Relaxed structures from a DFT study of an adlayer of NH on Rh(100)

They can include metastable forms and reference structures, such as a clean host or a free molecule. Learned potentials proposed many of the starting structures, and made any amorphous part.

A slab (H14N14Rh80), relaxed in rev-vdW-DF2 with the first 48 atoms held:
108
Lattice="10.7803 0 0 0 10.7803 0 0 0 22.5" pbc="T T F"
Rh 0 0 6
Rh 2.695 0 6
Rh 5.39 0 6
Rh 8.085 0 6
Rh 0 2.695 6
Rh 2.695 2.695 6
Rh 5.39 2.695 6
Rh 8.085 2.695 6
Rh 0 5.39 6
Rh 2.695 5.39 6
Rh 5.39 5.39 6
Rh 8.085 5.39 6
Rh 0 8.085 6
Rh 2.695 8.085 6
Rh 5.39 8.085 6
Rh 8.085 8.085 6
Rh 1.347 1.347 7.906
Rh 4.043 1.347 7.906
Rh 6.738 1.347 7.906
Rh 9.433 1.347 7.906
Rh 1.347 4.043 7.906
Rh 4.043 4.043 7.906
Rh 6.738 4.043 7.906
Rh 9.433 4.043 7.906
Rh 1.347 6.738 7.906
Rh 4.043 6.738 7.906
Rh 6.738 6.738 7.906
Rh 9.433 6.738 7.906
Rh 1.347 9.433 7.906
Rh 4.043 9.433 7.906
Rh 6.738 9.433 7.906
Rh 9.433 9.433 7.906
Rh 0 0 9.811
Rh 2.695 0 9.811
Rh 5.39 0 9.811
Rh 8.085 0 9.811
Rh 0 2.695 9.811
Rh 2.695 2.695 9.811
Rh 5.39 2.695 9.811
Rh 8.085 2.695 9.811
Rh 0 5.39 9.811
Rh 2.695 5.39 9.811
Rh 5.39 5.39 9.811
Rh 8.085 5.39 9.811
Rh 0 8.085 9.811
Rh 2.695 8.085 9.811
Rh 5.39 8.085 9.811
Rh 8.085 8.085 9.811
Rh 4.048 1.349 11.69
Rh 9.447 1.349 11.686
Rh 1.366 1.357 11.691
Rh 6.75 1.352 11.693
Rh 1.36 4.038 11.693
Rh 4.057 4.041 11.686
Rh 6.756 4.034 11.691
Rh 9.438 4.041 11.69
Rh 1.352 6.733 11.677
Rh 4.019 6.734 11.689
Rh 6.735 6.728 11.728
Rh 9.452 6.736 11.664
Rh 1.345 9.443 11.728
Rh 4.062 9.434 11.664
Rh 6.742 9.438 11.677
Rh 9.409 9.436 11.689
Rh 2.675 5.441 13.698
Rh 2.728 8.027 13.686
Rh 8.118 8.143 13.686
Rh 8.065 10.729 13.698
Rh 8.124 5.415 13.836
Rh 2.734 10.755 13.836
Rh 2.705 2.711 13.855
Rh 8.095 2.679 13.855
Rh 5.261 6.74 13.929
Rh 10.652 9.43 13.929
Rh 5.338 1.347 14.021
Rh 10.724 1.327 13.994
Rh 10.728 4.043 14.021
Rh 5.334 4.063 13.994
Rh 10.703 6.755 13.974
Rh 5.313 9.415 13.974
N 1.047 8.106 14.811
N 6.437 8.064 14.811
N 8.966 1.216 14.916
N 1.008 2.681 14.947
N 6.398 2.709 14.947
N 3.575 4.174 14.916
N 1.046 5.433 14.889
N 6.39 5.443 14.883
N 8.969 6.869 14.926
N 3.579 9.302 14.926
N 1 10.727 14.883
N 6.436 10.738 14.889
N 3.597 1.341 14.973
N 8.988 4.049 14.973
H 6.54 8.035 15.838
H 1.15 8.135 15.838
H 8.83 1.183 15.941
H 3.44 4.207 15.941
H 1.162 5.446 15.914
H 6.449 5.467 15.913
H 8.826 6.898 15.949
H 3.436 9.272 15.949
H 1.058 10.703 15.913
H 6.552 10.724 15.914
H 3.473 1.332 16.001
H 1.082 2.671 15.977
H 6.473 2.719 15.977
H 8.863 4.058 16.001

A slab (H14N14Rh80), relaxed in rev-vdW-DF2 with the first 48 atoms held:
108
Lattice="10.7803 0 0 0 10.7803 0 0 0 22.5" pbc="T T F"
Rh 0 0 6
Rh 2.695 0 6
Rh 5.39 0 6
Rh 8.085 0 6
Rh 0 2.695 6
Rh 2.695 2.695 6
Rh 5.39 2.695 6
Rh 8.085 2.695 6
Rh 0 5.39 6
Rh 2.695 5.39 6
Rh 5.39 5.39 6
Rh 8.085 5.39 6
Rh 0 8.085 6
Rh 2.695 8.085 6
Rh 5.39 8.085 6
Rh 8.085 8.085 6
Rh 1.347 1.347 7.906
Rh 4.043 1.347 7.906
Rh 6.738 1.347 7.906
Rh 9.433 1.347 7.906
Rh 1.347 4.043 7.906
Rh 4.043 4.043 7.906
Rh 6.738 4.043 7.906
Rh 9.433 4.043 7.906
Rh 1.347 6.738 7.906
Rh 4.043 6.738 7.906
Rh 6.738 6.738 7.906
Rh 9.433 6.738 7.906
Rh 1.347 9.433 7.906
Rh 4.043 9.433 7.906
Rh 6.738 9.433 7.906
Rh 9.433 9.433 7.906
Rh 0 0 9.811
Rh 2.695 0 9.811
Rh 5.39 0 9.811
Rh 8.085 0 9.811
Rh 0 2.695 9.811
Rh 2.695 2.695 9.811
Rh 5.39 2.695 9.811
Rh 8.085 2.695 9.811
Rh 0 5.39 9.811
Rh 2.695 5.39 9.811
Rh 5.39 5.39 9.811
Rh 8.085 5.39 9.811
Rh 0 8.085 9.811
Rh 2.695 8.085 9.811
Rh 5.39 8.085 9.811
Rh 8.085 8.085 9.811
Rh 1.351 1.346 11.739
Rh 4.057 1.347 11.677
Rh 6.741 1.346 11.684
Rh 9.412 1.346 11.696
Rh 1.365 4.043 11.686
Rh 4.058 4.045 11.678
Rh 6.755 4.04 11.685
Rh 9.447 4.039 11.678
Rh 1.351 6.736 11.684
Rh 4.021 6.737 11.697
Rh 6.741 6.737 11.739
Rh 9.447 6.737 11.677
Rh 1.365 9.43 11.685
Rh 4.057 9.43 11.677
Rh 6.755 9.434 11.686
Rh 9.448 9.434 11.678
Rh 8.076 0.046 13.705
Rh 8.075 2.642 13.704
Rh 2.686 5.436 13.705
Rh 2.684 8.032 13.705
Rh 2.744 2.709 13.826
Rh 8.133 5.365 13.829
Rh 8.133 8.1 13.827
Rh 2.744 10.755 13.83
Rh 10.655 1.34 13.935
Rh 5.264 6.729 13.936
Rh 5.331 1.34 14.002
Rh 10.723 4.018 13.993
Rh 5.335 4.052 13.994
Rh 10.721 6.73 14.002
Rh 5.332 9.408 13.993
Rh 10.724 9.443 13.994
N 1.01 0.032 14.878
N 1.01 2.649 14.875
N 6.443 2.683 14.889
N 8.972 3.912 14.922
N 3.583 4.162 14.92
N 1.053 5.386 14.889
N 6.399 5.421 14.878
N 6.399 8.039 14.876
N 1.052 8.074 14.89
N 3.582 9.302 14.923
N 8.972 9.553 14.921
N 6.443 10.775 14.889
N 3.605 1.344 14.967
N 8.994 6.733 14.967
H 1.071 0.06 15.909
H 1.074 2.621 15.905
H 6.56 2.683 15.914
H 8.827 3.894 15.946
H 3.438 4.18 15.944
H 1.169 5.383 15.914
H 6.462 5.449 15.909
H 6.464 8.011 15.906
H 1.168 8.076 15.915
H 3.437 9.286 15.947
H 8.829 9.571 15.945
H 6.559 10.773 15.914
H 3.476 1.347 15.994
H 8.866 6.736 15.994

A slab (H14N14Rh80), relaxed in rev-vdW-DF2 with the first 48 atoms held:
108
Lattice="10.7803 0 0 0 10.7803 0 0 0 22.5" pbc="T T F"
Rh 0 0 6
Rh 2.695 0 6
Rh 5.39 0 6
Rh 8.085 0 6
Rh 0 2.695 6
Rh 2.695 2.695 6
Rh 5.39 2.695 6
Rh 8.085 2.695 6
Rh 0 5.39 6
Rh 2.695 5.39 6
Rh 5.39 5.39 6
Rh 8.085 5.39 6
Rh 0 8.085 6
Rh 2.695 8.085 6
Rh 5.39 8.085 6
Rh 8.085 8.085 6
Rh 1.347 1.347 7.906
Rh 4.043 1.347 7.906
Rh 6.738 1.347 7.906
Rh 9.433 1.347 7.906
Rh 1.347 4.043 7.906
Rh 4.043 4.043 7.906
Rh 6.738 4.043 7.906
Rh 9.433 4.043 7.906
Rh 1.347 6.738 7.906
Rh 4.043 6.738 7.906
Rh 6.738 6.738 7.906
Rh 9.433 6.738 7.906
Rh 1.347 9.433 7.906
Rh 4.043 9.433 7.906
Rh 6.738 9.433 7.906
Rh 9.433 9.433 7.906
Rh 0 0 9.811
Rh 2.695 0 9.811
Rh 5.39 0 9.811
Rh 8.085 0 9.811
Rh 0 2.695 9.811
Rh 2.695 2.695 9.811
Rh 5.39 2.695 9.811
Rh 8.085 2.695 9.811
Rh 0 5.39 9.811
Rh 2.695 5.39 9.811
Rh 5.39 5.39 9.811
Rh 8.085 5.39 9.811
Rh 0 8.085 9.811
Rh 2.695 8.085 9.811
Rh 5.39 8.085 9.811
Rh 8.085 8.085 9.811
Rh 1.353 1.343 11.684
Rh 4.038 1.346 11.697
Rh 6.748 1.348 11.69
Rh 9.451 1.339 11.689
Rh 1.353 4.035 11.705
Rh 4.048 4.033 11.683
Rh 9.429 4.027 11.66
Rh 6.743 4.051 11.697
Rh 1.352 6.744 11.705
Rh 4.048 6.749 11.684
Rh 6.742 6.729 11.697
Rh 9.428 6.752 11.658
Rh 1.353 9.437 11.683
Rh 4.038 9.435 11.697
Rh 6.749 9.433 11.689
Rh 9.451 9.441 11.689
Rh 8.072 2.724 13.673
Rh 2.671 5.391 13.673
Rh 8.134 5.391 13.723
Rh 8.072 8.059 13.674
Rh 2.639 0.001 13.85
Rh 2.626 2.729 13.837
Rh 2.628 8.055 13.836
Rh 8.105 0.001 13.879
Rh 10.621 4.126 13.946
Rh 10.616 6.667 13.944
Rh 5.334 1.354 14.005
Rh 10.73 1.4 14.041
Rh 5.341 4.051 13.994
Rh 5.342 6.731 13.994
Rh 5.335 9.428 14.004
Rh 10.731 9.391 14.039
N 3.568 1.369 14.935
N 8.963 1.464 14.921
N 6.452 2.72 14.877
N 0.938 2.845 14.948
N 3.56 4.094 14.895
N 6.474 5.39 14.892
N 3.56 6.689 14.894
N 0.938 7.943 14.945
N 6.453 8.062 14.88
N 8.964 9.32 14.92
N 3.569 9.414 14.935
N 0.971 0.005 14.981
N 6.394 0.001 14.954
N 9.605 5.395 15.108
H 8.817 1.522 15.944
H 6.581 2.727 15.902
H 3.404 4.159 15.914
H 6.562 5.39 15.92
H 3.405 6.622 15.913
H 6.58 8.056 15.904
H 8.821 9.262 15.943
H 1.073 0.005 16.01
H 6.45 0.001 15.986
H 3.456 1.364 15.964
H 1.015 2.862 15.979
H 1.014 7.927 15.975
H 3.459 9.418 15.964
H 9.477 5.398 16.131

A slab (H14N14Rh80), relaxed in rev-vdW-DF2 with the first 48 atoms held:
108
Lattice="10.7803 0 0 0 10.7803 0 0 0 22.5" pbc="T T F"
Rh 0 0 6
Rh 2.695 0 6
Rh 5.39 0 6
Rh 8.085 0 6
Rh 0 2.695 6
Rh 2.695 2.695 6
Rh 5.39 2.695 6
Rh 8.085 2.695 6
Rh 0 5.39 6
Rh 2.695 5.39 6
Rh 5.39 5.39 6
Rh 8.085 5.39 6
Rh 0 8.085 6
Rh 2.695 8.085 6
Rh 5.39 8.085 6
Rh 8.085 8.085 6
Rh 1.347 1.347 7.906
Rh 4.043 1.347 7.906
Rh 6.738 1.347 7.906
Rh 9.433 1.347 7.906
Rh 1.347 4.043 7.906
Rh 4.043 4.043 7.906
Rh 6.738 4.043 7.906
Rh 9.433 4.043 7.906
Rh 1.347 6.738 7.906
Rh 4.043 6.738 7.906
Rh 6.738 6.738 7.906
Rh 9.433 6.738 7.906
Rh 1.347 9.433 7.906
Rh 4.043 9.433 7.906
Rh 6.738 9.433 7.906
Rh 9.433 9.433 7.906
Rh 0 0 9.811
Rh 2.695 0 9.811
Rh 5.39 0 9.811
Rh 8.085 0 9.811
Rh 0 2.695 9.811
Rh 2.695 2.695 9.811
Rh 5.39 2.695 9.811
Rh 8.085 2.695 9.811
Rh 0 5.39 9.811
Rh 2.695 5.39 9.811
Rh 5.39 5.39 9.811
Rh 8.085 5.39 9.811
Rh 0 8.085 9.811
Rh 2.695 8.085 9.811
Rh 5.39 8.085 9.811
Rh 8.085 8.085 9.811
Rh 1.358 1.345 11.686
Rh 4.051 1.339 11.681
Rh 6.75 1.335 11.678
Rh 9.444 1.342 11.692
Rh 1.332 4.035 11.669
Rh 4.029 4.045 11.72
Rh 6.738 4.032 11.67
Rh 9.415 4.037 11.742
Rh 1.367 6.747 11.657
Rh 4.054 6.741 11.681
Rh 6.735 6.755 11.68
Rh 9.434 6.755 11.736
Rh 1.348 9.432 11.697
Rh 4.047 9.434 11.689
Rh 6.751 9.442 11.69
Rh 9.446 9.437 11.694
Rh 0.108 5.342 13.613
Rh 5.393 2.714 13.65
Rh 10.778 2.75 13.688
Rh 5.396 5.389 13.661
Rh 5.357 8.063 13.671
Rh 0.007 0.021 13.857
Rh 5.401 0.005 13.879
Rh 2.567 4.034 13.924
Rh 0.004 8.058 13.864
Rh 2.634 1.363 14.008
Rh 8.021 1.377 14.009
Rh 7.868 4.086 14.049
Rh 2.637 6.714 13.988
Rh 2.639 9.428 14.032
Rh 8.03 9.401 14.016
Rh 7.903 6.691 14.056
N 9.237 5.357 14.691
N 3.746 2.752 14.831
N 3.744 5.338 14.822
N 9.078 0.009 14.935
N 0.875 1.483 14.927
N 6.266 1.469 14.923
N 9.11 2.77 14.866
N 0.893 6.604 14.918
N 3.751 8.044 14.894
N 9.066 8.026 14.95
N 6.266 9.319 14.917
N 3.701 0.014 14.966
N 0.893 9.429 14.981
N 6.715 5.407 15.123
H 9.33 5.362 15.719
H 3.862 5.31 15.847
H 6.123 1.534 15.945
H 9.244 2.744 15.889
H 3.875 2.774 15.854
H 0.738 6.521 15.937
H 3.889 8.038 15.917
H 6.129 9.265 15.94
H 3.77 0.019 15.996
H 9.157 0.01 15.965
H 0.741 1.514 15.951
H 9.15 8.06 15.979
H 0.781 9.439 16.01
H 6.517 5.395 16.134

A slab (H16N16Rh80), relaxed in rev-vdW-DF2 with the first 48 atoms held:
112
Lattice="10.7803 0 0 0 10.7803 0 0 0 22.5" pbc="T T F"
Rh 0 0 6
Rh 2.695 0 6
Rh 5.39 0 6
Rh 8.085 0 6
Rh 0 2.695 6
Rh 2.695 2.695 6
Rh 5.39 2.695 6
Rh 8.085 2.695 6
Rh 0 5.39 6
Rh 2.695 5.39 6
Rh 5.39 5.39 6
Rh 8.085 5.39 6
Rh 0 8.085 6
Rh 2.695 8.085 6
Rh 5.39 8.085 6
Rh 8.085 8.085 6
Rh 1.347 1.347 7.906
Rh 4.043 1.347 7.906
Rh 6.738 1.347 7.906
Rh 9.433 1.347 7.906
Rh 1.347 4.043 7.906
Rh 4.043 4.043 7.906
Rh 6.738 4.043 7.906
Rh 9.433 4.043 7.906
Rh 1.347 6.738 7.906
Rh 4.043 6.738 7.906
Rh 6.738 6.738 7.906
Rh 9.433 6.738 7.906
Rh 1.347 9.433 7.906
Rh 4.043 9.433 7.906
Rh 6.738 9.433 7.906
Rh 9.433 9.433 7.906
Rh 0 0 9.811
Rh 2.695 0 9.811
Rh 5.39 0 9.811
Rh 8.085 0 9.811
Rh 0 2.695 9.811
Rh 2.695 2.695 9.811
Rh 5.39 2.695 9.811
Rh 8.085 2.695 9.811
Rh 0 5.39 9.811
Rh 2.695 5.39 9.811
Rh 5.39 5.39 9.811
Rh 8.085 5.39 9.811
Rh 0 8.085 9.811
Rh 2.695 8.085 9.811
Rh 5.39 8.085 9.811
Rh 8.085 8.085 9.811
Rh 1.347 1.347 11.681
Rh 4.048 1.346 11.684
Rh 6.737 1.348 11.681
Rh 9.438 1.348 11.684
Rh 1.347 4.043 11.681
Rh 4.048 4.042 11.684
Rh 6.737 4.043 11.681
Rh 9.438 4.043 11.685
Rh 1.346 6.737 11.681
Rh 4.048 6.737 11.684
Rh 6.737 6.738 11.681
Rh 9.438 6.738 11.685
Rh 1.347 9.433 11.681
Rh 4.048 9.432 11.684
Rh 6.737 9.433 11.681
Rh 9.438 9.433 11.684
Rh 5.334 -0.001 13.828
Rh 5.333 2.694 13.828
Rh 10.724 2.694 13.827
Rh 5.334 5.389 13.827
Rh 10.724 5.389 13.829
Rh 5.334 8.084 13.828
Rh 10.724 8.083 13.827
Rh 10.724 10.779 13.826
Rh 2.614 1.347 13.986
Rh 8.004 1.346 13.986
Rh 2.614 4.042 13.986
Rh 8.004 4.041 13.986
Rh 2.614 6.737 13.985
Rh 8.004 6.736 13.986
Rh 2.614 9.432 13.986
Rh 8.004 9.431 13.986
N 3.661 -0.001 14.937
N 0.87 1.345 14.932
N 6.26 1.347 14.933
N 3.661 2.695 14.937
N 9.052 2.693 14.936
N 0.87 4.041 14.933
N 6.26 4.042 14.933
N 3.662 5.39 14.935
N 9.051 5.388 14.937
N 0.87 6.737 14.933
N 6.26 6.737 14.933
N 3.661 8.084 14.936
N 9.052 8.083 14.936
N 0.87 9.432 14.932
N 6.26 9.432 14.933
N 9.052 10.779 14.935
H 3.728 -0.001 15.969
H 0.745 1.346 15.96
H 6.135 1.347 15.961
H 3.727 2.694 15.969
H 9.12 2.694 15.968
H 0.745 4.041 15.961
H 6.134 4.043 15.961
H 3.728 5.39 15.967
H 9.119 5.389 15.969
H 0.744 6.739 15.961
H 6.134 6.737 15.961
H 3.728 8.085 15.968
H 9.12 8.083 15.968
H 0.744 9.432 15.96
H 6.134 9.432 15.961
H 9.12 10.778 15.967

A slab (H16N16Rh80), relaxed in rev-vdW-DF2 with the first 48 atoms held:
112
Lattice="10.7803 0 0 0 10.7803 0 0 0 22.5" pbc="T T F"
Rh 0 0 6
Rh 2.695 0 6
Rh 5.39 0 6
Rh 8.085 0 6
Rh 0 2.695 6
Rh 2.695 2.695 6
Rh 5.39 2.695 6
Rh 8.085 2.695 6
Rh 0 5.39 6
Rh 2.695 5.39 6
Rh 5.39 5.39 6
Rh 8.085 5.39 6
Rh 0 8.085 6
Rh 2.695 8.085 6
Rh 5.39 8.085 6
Rh 8.085 8.085 6
Rh 1.347 1.347 7.906
Rh 4.043 1.347 7.906
Rh 6.738 1.347 7.906
Rh 9.433 1.347 7.906
Rh 1.347 4.043 7.906
Rh 4.043 4.043 7.906
Rh 6.738 4.043 7.906
Rh 9.433 4.043 7.906
Rh 1.347 6.738 7.906
Rh 4.043 6.738 7.906
Rh 6.738 6.738 7.906
Rh 9.433 6.738 7.906
Rh 1.347 9.433 7.906
Rh 4.043 9.433 7.906
Rh 6.738 9.433 7.906
Rh 9.433 9.433 7.906
Rh 0 0 9.811
Rh 2.695 0 9.811
Rh 5.39 0 9.811
Rh 8.085 0 9.811
Rh 0 2.695 9.811
Rh 2.695 2.695 9.811
Rh 5.39 2.695 9.811
Rh 8.085 2.695 9.811
Rh 0 5.39 9.811
Rh 2.695 5.39 9.811
Rh 5.39 5.39 9.811
Rh 8.085 5.39 9.811
Rh 0 8.085 9.811
Rh 2.695 8.085 9.811
Rh 5.39 8.085 9.811
Rh 8.085 8.085 9.811
Rh 1.346 1.347 11.681
Rh 4.048 1.347 11.684
Rh 6.737 1.348 11.681
Rh 9.438 1.347 11.684
Rh 1.346 4.042 11.681
Rh 4.048 4.042 11.683
Rh 6.737 4.043 11.681
Rh 9.438 4.042 11.685
Rh 1.347 6.738 11.681
Rh 4.048 6.737 11.685
Rh 6.737 6.737 11.681
Rh 9.438 6.737 11.684
Rh 1.347 9.433 11.681
Rh 4.048 9.433 11.685
Rh 6.736 9.433 11.681
Rh 9.438 9.432 11.684
Rh 5.332 2.691 13.826
Rh 10.722 2.691 13.828
Rh 5.333 5.387 13.829
Rh 10.722 5.386 13.827
Rh 5.332 8.081 13.829
Rh 10.723 8.081 13.827
Rh 5.332 10.775 13.827
Rh 10.723 10.776 13.828
Rh 2.612 1.342 13.987
Rh 8.004 1.341 13.986
Rh 2.614 4.037 13.986
Rh 8.003 4.037 13.987
Rh 2.614 6.732 13.987
Rh 8.002 6.732 13.987
Rh 2.612 9.427 13.987
Rh 8.004 9.427 13.987
N 0.869 1.343 14.934
N 6.258 1.343 14.932
N 3.661 2.689 14.936
N 9.05 2.689 14.937
N 0.869 4.038 14.933
N 6.258 4.038 14.933
N 3.661 5.384 14.938
N 9.051 5.384 14.937
N 0.868 6.733 14.932
N 6.259 6.734 14.934
N 3.66 8.079 14.938
N 9.051 8.079 14.936
N 0.868 9.428 14.933
N 6.259 9.429 14.933
N 3.66 10.774 14.937
N 9.051 10.775 14.937
H 0.743 1.343 15.961
H 6.132 1.344 15.959
H 3.73 2.689 15.968
H 9.118 2.688 15.969
H 0.743 4.039 15.96
H 6.133 4.036 15.96
H 3.727 5.383 15.97
H 9.119 5.383 15.969
H 0.742 6.734 15.96
H 6.134 6.734 15.962
H 3.727 8.078 15.97
H 9.119 8.078 15.968
H 0.742 9.427 15.961
H 6.133 9.43 15.961
H 3.73 10.774 15.969
H 9.118 10.774 15.969

A slab (H16N16Rh80), relaxed in rev-vdW-DF2 with the first 48 atoms held:
112
Lattice="10.7803 0 0 0 10.7803 0 0 0 22.5" pbc="T T F"
Rh 0 0 6
Rh 2.695 0 6
Rh 5.39 0 6
Rh 8.085 0 6
Rh 0 2.695 6
Rh 2.695 2.695 6
Rh 5.39 2.695 6
Rh 8.085 2.695 6
Rh 0 5.39 6
Rh 2.695 5.39 6
Rh 5.39 5.39 6
Rh 8.085 5.39 6
Rh 0 8.085 6
Rh 2.695 8.085 6
Rh 5.39 8.085 6
Rh 8.085 8.085 6
Rh 1.347 1.347 7.906
Rh 4.043 1.347 7.906
Rh 6.738 1.347 7.906
Rh 9.433 1.347 7.906
Rh 1.347 4.043 7.906
Rh 4.043 4.043 7.906
Rh 6.738 4.043 7.906
Rh 9.433 4.043 7.906
Rh 1.347 6.738 7.906
Rh 4.043 6.738 7.906
Rh 6.738 6.738 7.906
Rh 9.433 6.738 7.906
Rh 1.347 9.433 7.906
Rh 4.043 9.433 7.906
Rh 6.738 9.433 7.906
Rh 9.433 9.433 7.906
Rh 0 0 9.811
Rh 2.695 0 9.811
Rh 5.39 0 9.811
Rh 8.085 0 9.811
Rh 0 2.695 9.811
Rh 2.695 2.695 9.811
Rh 5.39 2.695 9.811
Rh 8.085 2.695 9.811
Rh 0 5.39 9.811
Rh 2.695 5.39 9.811
Rh 5.39 5.39 9.811
Rh 8.085 5.39 9.811
Rh 0 8.085 9.811
Rh 2.695 8.085 9.811
Rh 5.39 8.085 9.811
Rh 8.085 8.085 9.811
Rh 1.346 1.344 11.686
Rh 4.048 1.345 11.678
Rh 6.743 1.349 11.691
Rh 9.437 1.346 11.675
Rh 1.357 4.027 11.677
Rh 4.048 4.04 11.665
Rh 6.753 4.04 11.706
Rh 9.436 4.039 11.692
Rh 4.048 6.74 11.665
Rh 6.753 6.741 11.706
Rh 9.436 6.742 11.691
Rh 1.356 6.754 11.676
Rh 1.346 9.437 11.686
Rh 4.047 9.436 11.678
Rh 6.742 9.432 11.691
Rh 9.437 9.435 11.675
Rh 10.777 5.392 13.631
Rh 5.337 0.003 13.824
Rh 10.723 0.002 13.839
Rh 5.309 2.677 13.799
Rh 10.726 2.709 13.829
Rh 5.336 5.393 13.77
Rh 5.308 8.108 13.799
Rh 10.725 8.075 13.83
Rh 2.623 1.351 13.996
Rh 8.048 1.374 14.001
Rh 2.64 4.043 13.986
Rh 2.639 6.743 13.986
Rh 2.621 9.435 13.996
Rh 8.046 9.413 14.001
Rh 8.08 4.106 14.061
Rh 8.08 6.681 14.061
N 6.274 4.032 14.838
N 6.273 6.754 14.838
N 3.67 0.003 14.945
N 0.873 1.358 14.936
N 6.281 1.358 14.91
N 3.67 2.697 14.949
N 0.861 4.093 14.874
N 3.688 5.393 14.934
N 0.86 6.691 14.874
N 3.669 8.089 14.949
N 0.872 9.427 14.936
N 6.28 9.428 14.91
N 9.058 0.003 14.957
N 9.084 2.724 14.977
N 9.083 8.064 14.977
N 8.389 5.394 15.583
H 9.409 5.394 15.777
H 6.157 1.371 15.937
H 6.243 4.119 15.869
H 0.725 4.159 15.896
H 0.725 6.625 15.897
H 6.243 6.667 15.869
H 6.156 9.414 15.937
H 3.74 0.003 15.977
H 9.127 0.004 15.989
H 0.751 1.36 15.963
H 3.751 2.708 15.98
H 9.166 2.732 16.006
H 3.774 5.394 15.964
H 3.75 8.079 15.98
H 9.165 8.055 16.007
H 0.75 9.425 15.964
